1. Li4AgCuSb2 (11-20) in R3m, #160, 9.2 Å film: DFT-PBE average nearest-neighbor distance 2.664 Å, z_max − z_min of the slab's atomic positions 7.772 Å, minimum distance between any two atoms 2.577 Å
2. Hf2TaNbC4 in P4/mmm, (110) surface, 4.6 Å film: DFT-PBE average nearest-neighbor distance 2.204 Å, z_max − z_min of the slab's atomic positions 2.312 Å, minimum distance between any two atoms 2.135 Å
3. Bi2Te3 in R-3m, #166, nanosheet, 2 layers: PBE+D3(BJ) average nearest-neighbor distance 3.093 Å, thickness t measured between outermost atomic centres 17.71 Å, average layer-to-layer distance 10.16 Å
4. Al3InAsSb3 (11-20) in R3m, #160, 17.3 Å film: DFT-PBEsol average nearest-neighbor distance 2.579 Å, z_max − z_min of the slab's atomic positions 16.57 Å, minimum distance between any two atoms 2.442 Å
5. ordered Si0.5Sn0.25Ge0.25 (110) in P4/mmm, #123, 13.6 Å film: DFT-PBE average nearest-neighbor distance 2.649 Å, z_max − z_min of the slab's atomic positions 11.57 Å, minimum distance between any two atoms 2.535 Å
6. rutile VO2 in P42/mnm, (100) surface, 11.4 Å film: DFT-PBEsol (remark: doubtful) average nearest-neighbor distance 1.842 Å, z_max − z_min of the slab's atomic positions 11.13 Å, minimum distance between any two atoms 1.740 Å
7. ScGaO3 (100) in C2/m, #12, 12.7 Å film: DFT-PBE average nearest-neighbor distance 1.905 Å, z_max − z_min of the slab's atomic positions 10.51 Å, minimum distance between any two atoms 1.842 Å
8. tetragonal LaC2 (100) in I4/mmm, #139, 7.8 Å film: DFT-PBEsol average nearest-neighbor distance 1.738 Å, z_max − z_min of the slab's atomic positions 5.888 Å, minimum distance between any two atoms 1.280 Å